crystal & symmetry & functional & result \\
\hline
SrAl2O4 & P21/c & r2SCAN & mean free path above which phonons carry half of the heat at 300 K (Boltzmann transport, r²SCAN) 21.5 nm; 4-phonon to total scattering rate ratio for heat-carrying modes (phonon BTE, r2SCAN, 300 K) 10.2 % \\
Ra2Ge & Pnma & r2SCAN & mean free path above which phonons carry half of the heat at 300 K (Boltzmann transport, r²SCAN) 13.9 nm; 4-phonon to total scattering rate ratio for heat-carrying modes (phonon BTE, r2SCAN, 300 K) 10.8 % \\
Cd6RhO8 & Fm-3m & r2SCAN & mean free path above which phonons carry half of the heat at 300 K (Boltzmann transport, r²SCAN) 69.3 nm; 4-phonon to total scattering rate ratio for heat-carrying modes (phonon BTE, r2SCAN, 300 K) 10.7 % \\
CrUO4 & Pbcn & r2SCAN & mean free path above which phonons carry half of the heat at 300 K (Boltzmann transport, r²SCAN) 63.6 nm; 4-phonon to total scattering rate ratio for heat-carrying modes (phonon BTE, r2SCAN, 300 K) 2.4 % \\
Mg3NiO4 & Pm-3m & r2SCAN & mean free path above which phonons carry half of the heat at 300 K (Boltzmann transport, r²SCAN) 206.1 nm; 4-phonon to total scattering rate ratio for heat-carrying modes (phonon BTE, r2SCAN, 300 K) 5.8 % \\
In4(P2S6)3 & P21/c & r2SCAN+rVV10 & mean free path above which phonons carry half of the heat at 300 K (Boltzmann transport, r²SCAN) 57.6 nm; lattice contribution to the thermal conductivity at 300 K (directional average, single isotope per element, r2SCAN + BTE) 2.07 W/(m K); 4-phonon to total scattering rate ratio for heat-carrying modes (phonon BTE, r2SCAN, 300 K) 7.4 % \\
HfAsTe & Immm & r2SCAN+rVV10 & mean free path above which phonons carry half of the heat at 300 K (Boltzmann transport, r²SCAN) 41.6 nm; 4-phonon to total scattering rate ratio for heat-carrying modes (phonon BTE, r2SCAN, 300 K) 6.3 % \\
Cu3AsSe2S2 & C2 & r2SCAN & mean free path above which phonons carry half of the heat at 300 K (Boltzmann transport, r²SCAN) 93.9 nm; 4-phonon to total scattering rate ratio τ_4ph⁻¹/τ_tot⁻¹ for heat-carrying modes at 300 K (r2SCAN) 11.4 % \\
CaAs2P & P-1 & r2SCAN & mean free path above which phonons carry half of the heat at 300 K (Boltzmann transport, r²SCAN) 19.1 nm; 4-phonon to total scattering rate ratio for heat-carrying modes (phonon BTE, r2SCAN, 300 K) 7.8 % \\
NaPdF3 & P-1 & r2SCAN & mean free path above which phonons carry half of the heat at 300 K (Boltzmann transport, r²SCAN) 12.7 nm; 4-phonon to total scattering rate ratio for heat-carrying modes (phonon BTE, r2SCAN, 300 K) 17.1 %; lattice thermal conductivity enhancement on isotopic purification at 300 K (r2SCAN) 0.11 % \\
Tm3CrO6 & R-3 & r2SCAN & mean free path above which phonons carry half of the heat at 300 K (Boltzmann transport, r²SCAN) 181.9 nm; 4-phonon to total scattering rate ratio for heat-carrying modes (phonon BTE, r2SCAN, 300 K) 2.1 % \\
YAs5O14 & Pnma & r2SCAN & mean free path above which phonons carry half of the heat at 300 K (Boltzmann transport, r²SCAN) 8.0 nm; lattice contribution to the thermal conductivity at 300 K (directional average, single isotope per element, r2SCAN + BTE) 1.27 W/(m K); 4-phonon to total scattering rate ratio for heat-carrying modes (phonon BTE, r2SCAN, 300 K) 24.5 % \\
K3FeO3 & C2/m & r2SCAN & mean free path above which phonons carry half of the heat at 300 K (Boltzmann transport, r²SCAN) 8.6 nm; 4-phonon to total scattering rate ratio for heat-carrying modes (phonon BTE, r2SCAN, 300 K) 15.0 % \\
V2OF5 & P1 & r2SCAN & mean free path above which phonons carry half of the heat at 300 K (Boltzmann transport, r²SCAN) 13.3 nm; 4-phonon to total scattering rate ratio for heat-carrying modes (phonon BTE, r2SCAN, 300 K) 9.4 % \\
Li2EuGeS4 & I-42m & r2SCAN & mean free path above which phonons carry half of the heat at 300 K (Boltzmann transport, r²SCAN) 18.5 nm; 4-phonon to total scattering rate ratio for heat-carrying modes (phonon BTE, r2SCAN, 300 K) 6.7 % \\
TlPr3O6 & Cmc21 & r2SCAN & mean free path above which phonons carry half of the heat at 300 K (Boltzmann transport, r²SCAN) 56.2 nm; lattice contribution to the thermal conductivity at 300 K (directional average, single isotope per element, r2SCAN + BTE) 3.48 W/(m K); 4-phonon to total scattering rate ratio for heat-carrying modes (phonon BTE, r2SCAN, 300 K) 8.8 % \\
SrPd3O6 & Cmmm & r2SCAN & mean free path above which phonons carry half of the heat at 300 K (Boltzmann transport, r²SCAN) 156.0 nm; 4-phonon to total scattering rate ratio for heat-carrying modes (phonon BTE, r2SCAN, 300 K) 5.6 % \\
CeOs4B4 & P42/n & r2SCAN & mean free path above which phonons carry half of the heat at 300 K (Boltzmann transport, r²SCAN) 67.7 nm; 4-phonon to total scattering rate ratio for heat-carrying modes (phonon BTE, r2SCAN, 300 K) 3.9 %; lattice thermal conductivity enhancement on isotopic purification at 300 K (r2SCAN) 2.5 % \\
Sc2SiS & Cmcm & r2SCAN+rVV10 & mean free path above which phonons carry half of the heat at 300 K (Boltzmann transport, r²SCAN) 34.4 nm; 4-phonon to total scattering rate ratio for heat-carrying modes (phonon BTE, r2SCAN, 300 K) 10.1 % \\
Hf3CuN & Cmcm & r2SCAN & mean free path above which phonons carry half of the heat at 300 K (Boltzmann transport, r²SCAN) 40.6 nm; 4-phonon to total scattering rate ratio for heat-carrying modes (phonon BTE, r2SCAN, 300 K) 5.0 % \\
Sc4GeTe4 & C2/m & r2SCAN & mean free path above which phonons carry half of the heat at 300 K (Boltzmann transport, r²SCAN) 58.7 nm; 4-phonon to total scattering rate ratio for heat-carrying modes (phonon BTE, r2SCAN, 300 K) 4.7 % \\
NdGaSb2 & I-42d & r2SCAN+rVV10 & mean free path above which phonons carry half of the heat at 300 K (Boltzmann transport, r²SCAN) 21.9 nm; 4-phonon to total scattering rate ratio for heat-carrying modes (phonon BTE, r2SCAN, 300 K) 9.0 % \\
NaBa3Ti5Ta3O21 & Cmc21 & r2SCAN & mean free path above which phonons carry half of the heat at 300 K (Boltzmann transport, r²SCAN) 11.6 nm; 4-phonon to total scattering rate ratio for heat-carrying modes (phonon BTE, r2SCAN, 300 K) 16.1 % \\
Er5Rh2O12 & C2/m & r2SCAN & mean free path above which phonons carry half of the heat at 300 K (Boltzmann transport, r²SCAN) 61.8 nm; 4-phonon to total scattering rate ratio for heat-carrying modes (phonon BTE, r2SCAN, 300 K) 3.8 % \\
CsPrMnTe3 & Cmcm & r2SCAN+rVV10 & mean free path above which phonons carry half of the heat at 300 K (Boltzmann transport, r²SCAN) 11.2 nm; 4-phonon to total scattering rate ratio for heat-carrying modes (phonon BTE, r2SCAN, 300 K) 13.5 % \\
CdSnGeAsP & P1 & r2SCAN+rVV10 & mean free path above which phonons carry half of the heat at 300 K (Boltzmann transport, r²SCAN) 38.4 nm; 4ph share of heat-carrying phonon scattering at T = 300 K in vdW-corrected r2SCAN 14.7 % \\
Ag2HgSnTe4 & I-42m & r2SCAN+rVV10 & mean free path above which phonons carry half of the heat at 300 K (Boltzmann transport, r²SCAN) 26.8 nm; 4-phonon to total scattering rate ratio for heat-carrying modes (phonon BTE, r2SCAN, 300 K) 40.6 % \\
Mn5O8 & C2/m & r2SCAN & mean free path above which phonons carry half of the heat at 300 K (Boltzmann transport, r²SCAN) 47.6 nm; 4-phonon to total scattering rate ratio for heat-carrying modes (phonon BTE, r2SCAN, 300 K) 5.5 % \\
Ba2W3O10 & C2/m & r2SCAN & mean free path above which phonons carry half of the heat at 300 K (Boltzmann transport, r²SCAN) 25.3 nm; 4-phonon to total scattering rate ratio for heat-carrying modes (phonon BTE, r2SCAN, 300 K) 10.0 % \\
trigonal FeGa2S4 & - & r2SCAN+rVV10 & mean free path above which phonons carry half of the heat at 300 K (Boltzmann transport, r²SCAN) 45.6 nm; 4-phonon to total scattering rate ratio for heat-carrying modes (phonon BTE, r2SCAN, 300 K) 7.0 % \\
stillwellite (CeSiBO5) & P31 & r2SCAN & mean free path above which phonons carry half of the heat at 300 K (Boltzmann transport, r²SCAN) 50.5 nm; 4-phonon to total scattering rate ratio for heat-carrying modes (phonon BTE, r2SCAN, 300 K) 4.7 % \\
AgIn3As2Te2 & P-4m2 & r2SCAN & mean free path above which phonons carry half of the heat at 300 K (Boltzmann transport, r²SCAN) 35.0 nm; 4-phonon to total scattering rate ratio for heat-carrying modes (phonon BTE, r2SCAN, 300 K) 26.1 % \\